Computed values

KGdS2 (space group R-3m), (11-20) surface, 8.1 Å film / GGA-PBEsol / ionization energy: 4.53 eV
orthorhombic YbCoO₃(100), 10.8 Å thick / r²SCAN (remark: 4f levels left out) / ionization energy: 5.43 eV
Sr₂NF(001) (space group Fd-3m), 10.6 Å thick / r2SCAN+D4 / ionization energy: 2.49 eV
GaBiTe₂(10-10) (space group R-3m), 7.6 Å thick / GGA-PBEsol / ionization energy: 4.62 eV
Ba6PtS5 (space group C2/m), (010) surface, 6.7 Å film / HSE / ionization energy: 4.02 eV
SrZnBiH (space group P3m1), (11-20) surface, 9.0 Å film / r2SCAN+D4 / ionization energy: 4.41 eV
Cs₂Al₂P₂S(010) (space group C2/m), 9.9 Å thick / r2SCAN+rVV10+SOC / ionization energy: 3.77 eV
SrSn₂Te₃(11-20) (space group P-3m1), 11.3 Å thick / DFT-LDA / ionization energy: 4.31 eV